First-principles data

rev-vdW-DF2 gives CO2 adsorbed on Si-terminated tetragonal MoSi2(112) precovered with 12.1 O per nm² (1.24 nm² cell) (remark: the surface itself rearranges; the layer rearranges into a higher form than its reference, and a lower one may exist; the layer has a lower arrangement that the search missed; may include a further rebuilding of the surface) a shortest O-Si distance (adsorbate O, surface Si) of 1.71 angstrom, a shortest C-Mo distance (adsorbate C, surface Mo) of 2.19 angstrom, a shortest C-Si distance (adsorbate C, surface Si) of 2.36 angstrom and a largest O-C bond length inside the adsorbate of 1.36 angstrom.
r²SCAN+rVV10 gives OH on 1 ML H-capped 4H-SiC(0001̄) (one H atop each top C) (molecular adsorption, coverage 1.02 nm⁻²) (remark: a bond of the surface opens) a shortest adsorbate–surface O–Si distance of 1.69 angstrom and a largest change in O–H bond distance upon adsorption of -0.014 angstrom.